[r²SCAN] ScPd5Te in #123, neutral Sc vacancy, simulation box of 28 atoms: average outward displacement of the defect's nearest neighbors = -0.031 angstrom, maximum atomic displacement in the host lattice = 0.048 angstrom